First-principles data

compound; space group; functional; result
BaRhIrZn; R3m, #160; r2SCAN meta-GGA; "electrons per atom (filled shells, Zn 3d) 10; band centre from the Fermi level (filled shells, Zn 3d) -7.44 eV"
Fe2Co3Si; Cmmm; r2SCAN meta-GGA; "mean Bader charge (Fe) 0.36 e; mean Bader charge (Co) -0.28 e; mean Bader charge (Si) 0.11 e"